DFT results

LAK on r²SCAN geometries predicts that an O atom (bonded to 1 In and 2 Ga; 3.69 Å from the defect) at interstitial H (charge +1; as a hydroxyl; nearest metals Zn at 2.3 Å, Zn at 2.4 Å, In at 2.6 Å, In at 2.6 Å and In at 2.8 Å) in amorphous indium gallium zinc oxide with an atomic ratio of In:Ga:Zn = 3:1:2 (remark: such values missed their lab check; a learned potential made the glass) has a ¹⁷O quadrupolar coupling constant C_Q of 4.84 MHz.
PBE0-D3(BJ)/SMD//B3LYP-D4 predicts that hydrolytic scission, facilitated by aqueous H3PO4, of the silicon–nitrogen bond in SiH(NH2)2-NHSiH3 (a cluster representing hydrogen-rich nitride or polysilazane) (1 M etchant, 3 more waters treated explicitly, associative channel) (remark: this method missed its lab check) has a Gibbs free energy of the product complex relative to the separated reactants at 25 °C of -99.9 kJ mol⁻¹.
r²SCAN + T-matrix and Boltzmann transport gives a substitutional aluminum atom in cubic diamond (C) (1 × 10^20 defects per cm^3, each with charge +1 and 2 unpaired electrons, no phonon scattering by free carriers) (remark: this method missed its lab check on dopants that give free carriers; leaves out scattering by the defect's spin or reorientation; rough, as its spin state depends on the k-points; sensitive to a small gap between the defect's levels) a kL (T = 200 K) of 1250 W/m-K, a kL (T = 400 K) of 498 W/m-K and a kL (T = 600 K) of 408 W/m-K.
PBEsol ΔSCF on r²SCAN+rVV10 geometries predicts that an F atom (in F4P; bonded to P; F-P 1.60 Å; one of 2 alike) of reacted PF5 (split into F4HOP (with OH from the slab, with no bond to the surface) and F (on Si)) on α-cristobalite SiO2(101) surface with 4.9 single silanol groups per nm² (adsorption density 0.61 nm⁻²) (remark: its lab check passed, but had no case like this; other products may be lower) has a F 1s core-level binding energy (CLBE, from the surface's pre-adsorption vacuum level, aligned to one measured peak) of 692.56 eV.
harmonic transition-state theory on RPBE//rev-vdW-DF2 gives the reaction SiH2F2* → SiH2F* + F* on Si-terminated C54-TiSi2(111) (remark: the reactant is unbound in this method, so this means little) a log10 of the forward rate constant in s⁻¹ at 200 °C of 3.1, a log10 of the forward rate constant in s⁻¹ at 300 °C of 4.6 and a log10 of the forward rate constant in s⁻¹ at 400 °C of 5.7.
optB88-vdW//rev-vdW-DF2 gives the elementary step MoO(NH2)Cl2* → MoO(HCl)(NH)Cl* on β-Mo2N(001) with Mo/N termination (remark: the same calculation in rev-vdW-DF2 missed its lab check) an activation energy from the adsorbed reactant of 2.82 eV.
r2SCAN meta-GGA gives Al substituting for Si at the coincidence interface of C54 TiSi2(001) with Ru(0001) (1 solute atom per 0.79 nm², 1:3 surface cell match, 29.9° rotation, Ru strained by 2% and 1.4%, a < b < c setting) (remark: not checked against measurements; an idealized interface, with no sites tried inside the Ru; the conductor would break within itself first) a free-surface segregation energy from a substitutional site in bulk TiSi2 (negative if bound), solute on the TiSi2 fracture surface of -0.71 eV.
HSE06 (partly with r²SCAN force constants) + T-matrix and Boltzmann transport gives a lead-for-silicon substitution in 3C-SiC [F-43m] (neutral defects at 1e20 cm⁻³) (remark: the same calculation in r2SCAN missed its lab check; from a small supercell, whose images affect the defect strongly) an average rate of phonon scattering by defects at 2 THz of 6.3 ns⁻¹, an average rate of phonon scattering by defects at 3 THz of 280 ns⁻¹, an average rate of phonon scattering by defects at 4 THz of 390 ns⁻¹, an average rate of phonon scattering by defects at 6 THz of 67 ns⁻¹, an average rate of phonon scattering by defects at 8 THz of 62 ns⁻¹ and an average rate of phonon scattering by defects at 12 THz of 68 ns⁻¹.
PBEsol ΔSCF on r²SCAN+rVV10 geometries predicts that an F atom (in F5W; bonded to W, and to Hf of the surface; F-W 2.11 Å, F-surface Hf 2.09 Å) of the adsorbed product of the step O-H* + WF6 → O-WF5* + HF on hydroxylated monoclinic HfO2(-111), with 2.3 terminal OH and 2.3 bridging OH per nm² (coverage 0.76 per nm²) (remark: not checked against measurements; the product may have lower forms) has a chemical shift ΔEb of the fluorine 1s binding energy relative to fluorine bonded to tungsten in WF6 vapour of -3.08 eV.
scalar-relativistic r²SCAN predicts that the isolated neutral Si–Zr diatomic system (energies in the center-of-mass system, collision at zero impact parameter, lowest state found) (remark: not checked against measurements) has a minimum internuclear distance at a collision energy of 300 eV of 0.755 Å, a minimum internuclear distance at a collision energy of 1000 eV of 0.517 Å and a minimum internuclear distance at a collision energy of 3000 eV of 0.343 Å.
r²SCAN+rVV10//rev-vdW-DF2 gives NH2 adsorbed on Ru(0001) precovered with 1.9 (Cp) per nm² (1.59 nm² cell) (remark: the same calculation in rev-vdW-DF2 missed its lab check on clean surfaces; the clean surface's cell may differ in width) a change in adsorption energy relative to the clean surface (positive = weaker binding) of 0.10 eV.
PBEsol on r²SCAN geometries predicts that the model's 4 O atoms bonded to three Mo and two Hf in the monoclinic HfO2(010) in a stack of monoclinic HfO2(010) between Mo(110) electrodes (remark: atoms' shifts narrowly missed their lab check; one small model of the interface; the shift's zero is unsure by a few tenths of an eV) has an average initial-state O 1s BE shift vs. the mean BE in m-HfO2(010) at 3–5.5 Å from the metal of 0.96 eV, a min ΔE_init(O 1s) relative to the mean binding energy 3–5.5 Å from the metal in monoclinic HfO2(010) of 0.73 eV and a max. initial-state O 1s BE shift vs. the mean line in m-HfO2(010) 3–5.5 Å from the metal of 1.09 eV.